{"formula": "Tl3PS3", "sg": "R3m", "xc": "r²SCAN+rVV10", "formation energy [eV/atom]": -0.4}
{"formula": "Bi4Pd5La4", "sg": "P-43m", "xc": "DFT-r2SCAN", "formation energy [eV/atom]": -1.0}
{"formula": "Co6Fe3Ge3O16", "sg": "C2", "xc": "DFT-r2SCAN", "formation energy [eV/atom]": -1.5}
{"formula": "V3Na2O6", "sg": "Cm", "xc": "DFT-r2SCAN", "formation energy [eV/atom]": -2.5}